First-principles data

Compound; Space group; Case; Functional; Remark; Result; experimental value
millerite (NiS); R3m; -; DFT-LDA; -; formation energy -0.58 eV per atom; formation enthalpy = -82 kJ/mol (millerite, 298.15 K)
MgZn3Se2Te2; Pm; using the CdZn3Se2Te2 cell parameters; DD-r2SCANH; -; calculated smallest direct gap 2.179 eV; -
Nb2Ir3Pt3; Fmmm; -; AM05; -; "density of states within about 0.4 eV of the Fermi level 0.599 states/eV per atom; energy of mixing from NbIr3 and NbPt3 in the Pm-3m structure -6.192 meV/atom"; -
CaCuO2; P4/mmm; +1% uniaxial strain along [100]; HSE06 hybrid DFT; -; "density of states within about 0.2 eV of the Fermi level 0.140 states/eV per atom; energy relative to the unstrained cell 0.648 meV/atom; uniaxial stress, positive in tension 1.771 GPa"; -
LiHSe; Amm2; -; rev-vdW-DF2; -; volume 17.9 Å³ per atom; -
Ru2Cu2Zn3Cd; Fmmm; -; GGA-PBEsol; -; calculated band gap 0.00 eV; -
PdZnF4; I-4; -; PET-OMat-S (machine-learned potential); -; volume 16.7 Å³ per atom; -
MoIr7; Fm-3m; -; SevenNet-0 (machine-learned potential); -; volume 14.7 Å³ per atom; -
GaAl2In2BAs6; Cm; -; evGW0@r2SCAN; -; calculated band gap 0.97 eV; -
CdZn4Se2Te3; R3m; -; Stillinger-Weber (force field); -; volume 27.1 Å³ per atom; -
MnIn; P6/mmm; uniaxial [11-20] strain of +2%; r2SCAN meta-GGA; -; volume 21.6 Å³ per atom; -
Ag3VS2Se2; Cmm2; using the Na3VS2Se2 cell parameters; GGA-PBEsol; without LO-TO splitting; highest zone-center phonon frequency 448 cm⁻¹; -